Computed values

PBEsol ΔSCF on r2SCAN+rVV10 geometries predicts that a surface C atom (bonded to 3 H, and to N of the adsorbate; 1.6 Å below the adsorbate-free surface's top heavy atom) beside reacted NF3 (split into CH3F2N (with CH3 from the slab, with no bond to the surface) and F (on Si)) on α-cristobalite SiO2(101) with OSiMe3 and OH coverages of 2.4 and 2.4 nm⁻² (coverage 0.61 per nm²) (remark: its lab check passed, but had no case like this; one of several forms of this termination; other products may be lower) has a core-level C 1s binding energy (from the vacuum level of the adsorbate-free surface, calibrated to one measured line) of 290.55 eV.